Calculations on a free-standing HfO2 slab (parent phase: monoclinic P21/c, orientation: (001), cation layers: 6) (bare surfaces) with r2SCAN+rVV10 (remark: the same calculation in HSE06 missed its lab check; the k-mesh can miss a band edge) yield an IE from the bulk valence band edge (two-face mean) of 7.78 eV.

Calculations on an unsupported 6-cation-layer Hf0.5Zr0.5O2 (001) slab cleaved from the tetragonal P42/nmc phase (indexed on a 3.6 × 3.6 × 5.2 Å cell, Hf and Zr in alternate planes, in-plane lattice relaxed, with areas as cut, bare) with r2SCAN+rVV10 (remark: not checked against measurements; the film left that phase as it relaxed, and what it became depends on the search; the k-mesh can miss a band edge) yield a mean IE of the two faces of 8.39 eV, an electron affinity averaged over both surfaces of 3.89 eV and a calculated band-gap energy (counting any surface states) of 4.50 eV.

Calculations on a free-standing ZrO2 slab (parent phase: monoclinic P21/c, orientation: (110), cation layers: 8) (39 Å² surface cell, 4 H2O added to each of the top and bottom faces) with r2SCAN+rVV10 (remark: not checked against measurements; some molecules are loosely bound and turn easily; sensitive to the arrangement of H; the k-mesh can miss a band edge) yield a mean IE of the two faces of 6.83 eV, an electron affinity averaged over both surfaces of 2.50 eV and a calculated band-gap energy (counting any surface states) of 4.33 eV.